Calculated properties

Q: What does HSE06 ΔSCF on r2SCAN+rVV10 geometries give for an O atom (in C6H18HfN3O3; bonded to H and O; donating an H bond to O) of the adsorbed product of the step O-Hf(NMe2)3* + O3 → O-Hf(NMe2)2(NMeCH2-OOOH)* (earlier: Hf(NMe2)4 binds at O-H and loses NMe2 as HNMe2) on hydroxylated m-HfO₂(1̄11) with terminal and bridging OH coverages of 2.3 and 2.3 nm⁻² (at a coverage of 0.76/nm²) (remark: not checked against measurements; the product may have lower forms; less sure, as electrons probably drifted into a level that the hole pulls down)?
A: The ΔEB(O 1s) relative to O-bound O in O₃ gas is -2.95 eV.

Q: What does HSE06 ΔSCF give for an O atom (bonded to 1 Al at 1.82 Å and 2 In at 2.11 to 2.17 Å; 0.8 Å into the amorphous Al2O3 from the interface) in a stack of Al₂O₃ on the In-terminated InP(001) surface (remark: atoms' shifts narrowly missed their lab check; one small model of the interface)?
A: The EB − ⟨EB⟩ for O 1s (average taken inside the amorphous Al₂O₃) is -0.42 eV.

Task: estimate the PBEsol ΔSCF on r2SCAN geometries result for an oxygen vacancy adjacent to interstitial hydrogen in wurtzite BeO (charge -1, atom: O with 4 Be at 1.58 to 1.70 Å, 2.0 Å from the defect) (remark: such values missed their lab check).
Answer: O 1s XPS chemical shift relative to the defect-free host -1.12 eV

Q: What does LAK ΔSCF on r2SCAN geometries give for an O atom (neighbours Zn at 1.98 Å (which has 5 O), Zn at 1.99 Å (5 O), Zn at 2.00 Å (5 O), In at 2.12 Å (5 O)) in non-crystalline In–Ga–Zn oxide with [In]:[Ga]:[Zn] = 5:1:6 (defect-free quenched configuration #4) (remark: not checked against measurements; a learned potential made the glass)?
A: The O 1s binding energy relative to the average for oxygen in the defect-free film is 0.10 eV.